Calculations on the reaction [C8H18O3P]* + Ru(tmm)(CO)3 → [C8H18O3P]Ru(tmm)(CO)2* + CO (Ru(tmm)(CO)3 = tricarbonyl(trimethylenemethane)ruthenium) at a full inhibitor layer of octylphosphonic acid (bound by OctPO3H2 + OH* → PC8H18O3* + H2O; 0.7 per nm²) on methylated amorphous SiO2 as a model for SiOCH, with 2.8 Si–CH3 nm⁻² and 1.4 OH nm⁻² (1.45 nm² surface unit cell) with optB88-vdW//r2SCAN+rVV10 (remark: not checked against measurements; an unconfirmed saddle; one patch of a glass that a learned potential made; the slab may have a lower form) yield a TS energy relative to separated reactants of 1.16 eV and a transition-state energy relative to the adsorbed state of 2.04 eV.